Calculated properties

According to r2SCAN meta-GGA, Ba$_8$Sn$_3$Sb$_4$O$_{24}$(110) surface in Cmmm (remark: may be polar) has a surface energy of 1.18 J/m2.

At the DFT (PBEsol) level, intermetallic NbPd$_3$(30$\bar{3}$1) surface in P6$_3$/mmc shows a surface energy of 2.17 J/m2.

According to r2SCAN meta-GGA, Sn$_3$GeO$_8$(221) surface in C2/c has a surface energy of 1.46 J/m2.

According to r2SCAN meta-GGA, the (10-2) surface of ZnAl3GeN5 in P21 has a surface energy of 2.04 J/m2.

At the r2SCAN meta-GGA level, the (31-2) facet of monoclinic NaSc₂HfTaN₅ in Cm shows a surface energy of 1.28 J/m2.

According to r2SCAN+U+rVV10, a (10$\bar{1}$4)-oriented surface of manganese aluminum iodide MnAlI$_3$ in R$\bar{3}$ (remark: perhaps lowered by a distortion) has a surface energy of 0.18 J/m2.

According to r2SCAN meta-GGA, intermetallic FePt$_4$(121) surface in I4/m has a surface energy of 1.64 J/m2.

According to r2SCAN meta-GGA, Sr$_2$LuNbO$_6$ double perovskite(010) surface has a surface energy of 1.28 J/m2.

According to r2SCAN meta-GGA, vacancy-ordered double perovskite Cs$_2$TeI$_6$(111) surface has a surface energy of 0.07 J/m2.

According to r2SCAN meta-GGA, a (331)-oriented surface of cesium tantalum vanadium nitride Cs$_2$TaVN$_4$ in F$\bar{4}$3m (remark: may be polar) has a surface energy of 1.33 J/m2.

At the r2SCAN meta-GGA level, Nb$_5$Ge$_3$B(010) surface in Pnma shows a surface energy of 1.41 J/m2.

According to r2SCAN meta-GGA, orthorhombic SiP$_2$(001) surface in Pnma has a surface energy of 0.05 J/m2.

At the r2SCAN meta-GGA level, intermetallic Mn$_2$Ga$_9$(100) surface in P2$_1$/c shows a surface energy of 0.91 J/m2.

According to r2SCAN meta-GGA, intermetallic Co$_5$Ni$_2$Pt$_5$(010) surface in P2$_1$/m has a surface energy of 1.63 J/m2.

According to r2SCAN meta-GGA, the (0001) surface of ScInSe2 in P63/mmc has a surface energy of 0.09 J/m2.

According to r2SCAN meta-GGA, a (112)-oriented surface of silver zinc gallium oxide AgZn$_2$GaO$_4$ in I$\bar{4}$2m has a surface energy of 1.14 J/m2.